DFT results

Sc6TeS4 [C2/m] was studied in r²SCAN+SOC, where its calculated band gap Eg equals 0.00 eV.
Within SOGGA, the (100) surface of Sc4IrBi2 [I4/mcm] (11.0 Å film) is found to have a vacuum work function of 3.77 eV.
Within MS0, a Cu_Au (q = 0) center (11-fold site) in MnAu5Cu [P4/mmm] (supercell size: 28 atoms, reference: pure elements) (remark: doubtful: it includes the strain energy of another functional's geometry) is found to have a formation enthalpy of 0.40 eV.
Within GGA-PBEsol, a neutral Si interstitial in Ca2Pt3PdSi4 [C222] (30-atom cell, from the pure elements) (remark: doubtful) is found to have a formation enthalpy of 2.03 eV.